Compound  Case  Method  Remark  Result
W(110) (clean surface)  surface W atom (bonded to H and 10 W, and to C and Zr of the adsorbate; level with the adsorbate-free surface's top heavy atom) beside reacted Zr(NMe2)4 (split into C8H23N4Zr (on W) and H (on W)), coverage = 0.88/nm2  RPBE ΔSCF on r2SCAN+rVV10 geometries  its lab check passed, but had no case like this; other products may be lower  W 4f7/2 binding energy (referenced to the Fermi level, calibrated to one measured line) 31.17 eV; ΔEB(W 4f7/2) relative to the substrate line -0.22 eV
monoclinic HfO2(010) between W(110) electrodes  W atom (bonded to 1 O at 2.02 Å and 9 W at 2.59 to 3.29 Å; in the electrode's outer plane) in a stack  PBEsol ΔSCF on r2SCAN geometries  atoms' shifts narrowly missed their lab check; one small model of the interface  W 4f7/2 binding energy relative to the Fermi level, calibrated to one measured line 31.41 eV; XPS binding-energy shift of W 4f referenced to the average line in the electrode's interior 0.31 eV; initial-state W 4f binding-energy shift with respect to the average line position in the electrode interior 0.45 eV; final-state term of ΔEB(W 4f) relative to the mean EB in the electrode interior -0.14 eV